Computed values

| Crystal | Space group | Case | Theory | Remark | Result |
|---|---|---|---|---|---|
| Sr2CAs2ClBr | Cm | -0.5% uniaxial strain along [010] | DFT (r2SCAN) | - | frequency of the lowest Γ-point optical mode (negative values denote imaginary frequencies) 38.07 cm-1 |
| CdZn3Te4 | P-43m | - | hybrid DFT (HSE06) | - | frequency of the lowest Γ-point optical mode (negative values denote imaginary frequencies) 47.45 cm-1 |
| Fr2AsCl5 | No. 107 | biaxial ε_∥ = +1.5%, (001) plane | DFT (r2SCAN) | - | frequency of the lowest Γ-point optical mode (negative values denote imaginary frequencies) 28.45 cm-1; average high-frequency dielectric constant 2.745; static refractive index n(0) averaged over directions 1.657; Δn (n_e − n_o) -0.123 |
| 2H-silver aluminate | - | - | DFT (r2SCAN) | - | frequency of the lowest Γ-point optical mode (negative values denote imaginary frequencies) 47.42 cm-1; directionally averaged lattice thermal conductivity κ_L at room temperature 42.46 W/m·K; κ_L perpendicular to c at room temperature 45.42 W/m·K; phonon thermal conductivity along the c-axis at room temperature 36.55 W/m·K; average lattice thermal conductivity of the isotopically pure crystal at room temperature 43.02 W/m·K |
| MnP-type PtGe | Pnma | -1.5% biaxial strain in the (100) plane | SevenNet-0 (machine-learned potential) | - | frequency of the lowest Γ-point optical mode (negative values denote imaginary frequencies) 22.09 cm-1 |
| Cu3Ni2Ag | No. 191 | - | PET-OMat-S (machine-learned potential) | - | frequency of the lowest Γ-point optical mode (negative values denote imaginary frequencies) -78.90 cm-1 |
| Al2Ga4NSb5 | No. 156 | - | DFT (PBEsol) | - | frequency of the lowest Γ-point optical mode (negative values denote imaginary frequencies) -91.46 cm-1 |
| SnHgYb | No. 186 | biaxial ε_∥ = -1%, (0001) plane | MACE-MPA-0 (machine-learned potential) | - | frequency of the lowest Γ-point optical mode (negative values denote imaginary frequencies) 60.03 cm-1 |
| CsMgRbF4 | No. 107 | - | DFT (r2SCAN) | - | frequency of the lowest Γ-point optical mode (negative values denote imaginary frequencies) 72.83 cm-1; average high-frequency dielectric constant 2.192; static refractive index n(0) averaged over directions 1.480; Δn (n_e − n_o) -0.011 |
| Al5W | No. 155 | +3.6% strain along [1-100], no Poisson relaxation | PET-MAD-S 1.6 (machine-learned potential) | - | frequency of the lowest Γ-point optical mode (negative values denote imaginary frequencies) 136.9 cm-1 |
| 3R-niobium disulfide | - | +2.25% shear, axes [11-20] and [1-100] | optB88-vdW | - | frequency of the lowest Γ-point optical mode (negative values denote imaginary frequencies) 205.6 cm-1 |
| Tl2SiCl6 | No. 225 | - | WC | - | frequency of the lowest Γ-point optical mode (negative values denote imaginary frequencies) 34.82 cm-1 |
| TiTaW2Si2 | Fmm2 | - | DFT (PBEsol) | - | frequency of the lowest Γ-point optical mode (negative values denote imaginary frequencies) 106.2 cm-1; λ_e-ph 0.637; electron mean free path at room temperature 2.781 nm |
| BiInRb2I6 | No. 146 | at p = 1 GPa | MACE-MPA-0+D3(BJ) (machine-learned potential) | doubtful: it relaxed to a cell whose proportions differ from the given one's by over 8% | frequency of the lowest Γ-point optical mode (negative values denote imaginary frequencies) 20.92 cm-1 |
| Na3TeF | No. 221 | biaxial ε_∥ = -2.4%, (001) plane | DFT-LDA | - | frequency of the lowest Γ-point optical mode (negative values denote imaginary frequencies) 119.8 cm-1 |
| InB3As2Sb2 | No. 115 | at the lattice parameters of InB3P2Sb2 | DFT (PBEsol) | - | frequency of the lowest Γ-point optical mode (negative values denote imaginary frequencies) 36.65 cm-1 |
| BiSb3S6 | Cm | at 0.5 GPa | PET-OMAD-S+D3(BJ) (machine-learned potential) | - | frequency of the lowest Γ-point optical mode (negative values denote imaginary frequencies) 51.90 cm-1 |
| PbBaS2 | No. 6 | - | PET-MAD-S 1.6 (machine-learned potential) | - | frequency of the lowest Γ-point optical mode (negative values denote imaginary frequencies) 54.14 cm-1 |
| Heusler Rh2MnGe | - | - | DFT (r2SCAN) | - | frequency of the lowest Γ-point optical mode (negative values denote imaginary frequencies) 181.0 cm-1 |
| MoW3C4 | No. 187 | - | PET-OMat-S (machine-learned potential) | - | frequency of the lowest Γ-point optical mode (negative values denote imaginary frequencies) 109.8 cm-1 |
| Sn3Ge2 | No. 44 | at p = 1 GPa | DFT (PBEsol) | - | frequency of the lowest Γ-point optical mode (negative values denote imaginary frequencies) 32.76 cm-1 |
| SnOsBe | No. 107 | - | N12 | - | frequency of the lowest Γ-point optical mode (negative values denote imaginary frequencies) 124.7 cm-1 |
| BiCdMgLi2Sb | No. 25 | +3.6% shear, axes [001] and [100] | hybrid DFT (HSE06) | - | frequency of the lowest Γ-point optical mode (negative values denote imaginary frequencies) 49.73 cm-1 |
| purple plague (AuAl2) | No. 225 | biaxial ε_∥ = -0.5%, (111) plane | PET-OMat-S (machine-learned potential) | - | frequency of the lowest Γ-point optical mode (negative values denote imaginary frequencies) 205.4 cm-1 |
| SrMgTl2Cl6 | R-3 | - | GAM | - | frequency of the lowest Γ-point optical mode (negative values denote imaginary frequencies) 20.90 cm-1; average high-frequency dielectric constant 3.128; static refractive index n(0) averaged over directions 1.768; Δn (n_e − n_o) -0.027 |
| Hf2TiAg | P4/mmm | - | DFT (PBEsol) | - | frequency of the lowest Γ-point optical mode (negative values denote imaginary frequencies) 90.78 cm-1; basal-plane ρ_e-ph at room temperature 44.32 uOhm cm; ρ_c (phonon-limited, 300 K) 99.32 uOhm cm; λ_e-ph 0.624; electron mean free path at room temperature 3.324 nm |
| IrY2Si | No. 38 | - | hybrid DFT (HSE06) | - | frequency of the lowest Γ-point optical mode (negative values denote imaginary frequencies) 89.20 cm-1 |
| NaS3 (sodium hexasulfide) | No. 44 | - | DFT (r2SCAN) | - | frequency of the lowest Γ-point optical mode (negative values denote imaginary frequencies) 100.6 cm-1 |
| HgCu2GeSe2Te2 | No. 42 | - | PET-MAD-S 1.6 (machine-learned potential) | - | frequency of the lowest Γ-point optical mode (negative values denote imaginary frequencies) 33.78 cm-1 |
| Sn4PdCo2 | No. 166 | biaxial ε_∥ = +2.25%, (0001) plane | DFT (PBEsol) | - | frequency of the lowest Γ-point optical mode (negative values denote imaginary frequencies) 87.94 cm-1 |
| BaSr3Ni4Si4 | I4mm | +1.5% biaxial strain in the (100) plane | DFT (PBEsol) | - | frequency of the lowest Γ-point optical mode (negative values denote imaginary frequencies) 68.53 cm-1 |
| AgPdY2 | No. 123 | - | HSE03 | - | frequency of the lowest Γ-point optical mode (negative values denote imaginary frequencies) 80.29 cm-1 |